Simulation summary

r2SCAN run on Al2CaF2O8Si2Sr in #5 finished: mean bond length at the Ca site for 7-fold coordination = 2.405 angstrom, mean bond length at the Sr site for 7-fold coordination = 2.500 angstrom